HSE06 hybrid DFT predicts that Mg3CuO4 (space group Pm-3m) has a site magnetic moment (max.) of 0.75 μ_B, a magnetization of 0.00 T and an energy advantage of parallel spin alignment over the best alternative arrangement of -90 meV per magnetic atom.

HSE06+D3 gives a neutral V_S center in Sn3S4 (space group C2/m) a change in net spin moment caused by a single vacancy of 0.00 μ_B.